Calculated properties

r²SCAN gives SnPd₃Mn₂ (space group C2/m) a d ln M/d ln V of 0.33 and a bulk modulus (K) of 137 GPa.